r²SCAN+U+rVV10 gives NiC$_4$O$_4$·6H$_2$O [P2$_1$/c] a field gradient Vzz (Ni) of 1.61 ×10²¹ V/m², a field gradient's asymmetry (Ni) of 0.78, a quadrupole coupling size (Ni) of 6.31 MHz and a highest NQR line (Ni) of 3.46 MHz. r²SCAN+rVV10 predicts that Rb$_2$NaGaAs$_2$ [Ibam] has a field gradient Vzz (As) of -14.0 ×10²¹ V/m², a field gradient's asymmetry (As) of 0.22, a quadrupole coupling size (As) of 105 MHz and a highest NQR line (As) of 53.0 MHz.